Calculated properties

r2SCAN meta-GGA gives the Si_Y-Ca_Y associate in cubic yttria (charge 0, on the Y site with 6 O at 2.25 to 2.33 Å, atom: Si with 4 O at 1.67 to 1.69 Å, part of the defect) a ground-state q_Bader(Si) of 3.16 e. r2SCAN + harmonic transition-state theory gives Ar diffusing interstitially in tantalum carbide (space group Fm-3m) (lowest-energy state has Ar occupying a C site with that C displaced, Ar partial pressure 1 bar, assuming dilute solution and no compound) (remark: not checked against measurements; the small cell strains the interstitial, raising its energy; the small cell strains the saddle, raising its energy; a lower path may have been missed) a log10 permeability in atoms/(m·s) at 100 °C of -224.5, a log10 permeability in atoms/(m·s) at 400 °C of -117.7 and a log10 permeability in atoms/(m·s) at 800 °C of -68.1. PBEsol on HSE06 geometries gives Ge on Si's site next to interstitial Cu in diamond cubic Si (space group Fd-3m) (charge 0, spin 1/2, about C2v symmetry, nucleus: Si with 4 Si at 2.36 to 2.39 Å and 1 Cu at 2.71 Å, 2.71 Å from the atom with the most spin) (remark: probably depends on the cell's size) a net spin within the atom's Voronoi cell of 0.012 electrons. HSE06 hybrid DFT predicts that the Y_Al-O_N associate in aluminum nitride (charge 0, spin 1/2, about C1 symmetry, nucleus: Al with 4 N at 1.86 to 1.90 Å, 3.09 Å from the atom with the most spin) (remark: this charge is never the stable one; the isotropic part lacks core polarization) has an isotropic hyperfine parameter a for ²⁷Al of 34.3 MHz and an axial part b of the aluminum-27 hyperfine interaction (A∥ = A_iso + 2b) of 2.14 MHz. harmonic transition-state theory on rev-vdW-DF2 predicts that the reaction TaCp2* → Ta(cyclo[CCHCHCHCH])(Cp)* + H* on Si-terminated TaSi2(10-12) (remark: this method missed its lab check on barriers; an adsorbate's ring lies on the surface, and has nearly left its metal; the surface itself rearranges) has a log10(k_rev/s⁻¹) at 300 °C, per site at unit coverages of 1.4. r2SCAN meta-GGA gives In diffusion by exchange with a vacancy in Mo3Al (space group Pm-3n) (substitutional on the Mo site, paired with V_Mo) (remark: this method missed its lab check; an upper bound) an extrinsic diffusion activation energy (fixed vacancy concentration) of 2.50 eV. r2SCAN molecular dynamics gives a struck W lattice atom in tungsten disulfide (polytype 2H, knock-on atom with 6 bonds to S, 150-atom box at 0 K, r2SCAN+rVV10 cell parameters, knock-on direction roughly 3° from [-1010] and 38° away from heading toward a bonded neighbor, S atom 1.9 Å ahead lying 1.5 Å off the launch axis, initial kinetic energy 32.6 eV, one simulation) (remark: may be off, as a trajectory didn't conserve energy well) a time of maximum potential energy of 173.3 fs, a PKA displacement at the potential energy maximum of 2.77 Å, a S–S distance of closest approach in the simulation cell of 1.87 Å, a minimum S–W distance reached in the cell of 1.76 Å and a W–W distance of closest approach in the simulation cell of 2.03 Å. r2SCAN meta-GGA gives Cd substituting for Ti at the (11-21)[1-100] symmetric tilt grain boundary in hcp Ti (one Cd atom per 0.25 nm² of boundary, pulled along its normal at 0 K with the lateral lattice held, 36-site bicrystal 5.1 Å across at its narrowest with boundaries 13 Å apart, strain counted from the clean bicrystal's length, tension positive) (remark: a lower structure of the boundary may exist; the cell's two boundaries interact; the boundary hardly binds this guest, so it's unlikely to reach this coverage) a normal stress σ at a strain of 15.75% of 14.6 GPa. HSE06 ΔSCF on r2SCAN+rVV10 geometries predicts that a C atom (in C8H20N3W; bonded to 3 H and C; one of 6 alike) of the adsorbed product of the step N-W(NtBu)2(NMe2)* + NH3 → N-W(NtBu)2(NH2)* + HNMe2 (earlier: W(NtBu)2(NMe2)2 binds at N-H and loses NMe2 as HNMe2) on β-Si3N4(0001) (6.0 NH2/nm², 6.0 NH/nm²) (θ = 0.67 nm⁻²) (remark: its lab check passed, but had no case like this; the product may have lower forms) has a BE(C 1s) relative to E_vac of the surface prior to adsorption (single-line experimental calibration) of 288.97 eV. HSE06 hybrid DFT gives interstitial Ir in α-quartz SiO2 (space group P3221) (charge 0, spin 1/2, about C1 symmetry, nucleus: O with 2 Si at 1.61 Å, 3.35 Å from the atom with the most spin) a smallest-magnitude principal value of the ¹⁷O hyperfine tensor of -2.34 MHz, a ¹⁷O A-tensor eigenvalue of intermediate magnitude of -2.39 MHz, a largest-magnitude principal value of the ¹⁷O hyperfine tensor of -3.83 MHz and a core-polarization contribution to the ¹⁷O isotropic hyperfine coupling constant of 0.15 MHz. ωB97M-V//r2SCAN+rVV10 predicts that the ligand transfer F* + Ga(CH3)3 → CH3* + GaF(CH3)2, which hands CH3 to a top Al atom (originally bonded to 2 O and 2 F) on fluorinated α-Al2O3(0001), θ(F) = 10.2 nm⁻² (cell area 1.37 nm²) (remark: not checked against measurements; the starting site has a lower form) has a reaction energy ΔE = E(separated products) − E(separated reactants) of 0.31 eV. TASK on r2SCAN geometries gives bulk ZnTe (F-43m) in which 3.12% of the tellurium sites are occupied by iodine (impurity density 5.6×10²⁰ cm⁻³) (regular array of uncharged dopant atoms, r2SCAN+rVV10-optimized cell of the undoped host, spin-orbit effects omitted) (remark: not checked against measurements) a Fermi level position above the conduction band edge of the undoped host in the rigid-band approximation (RBA) at the same electron count of 0.473 eV and a DOS at the Fermi level in the rigid-band approximation (undoped host, same electron density) of 3.8e+21 per eV per cm³.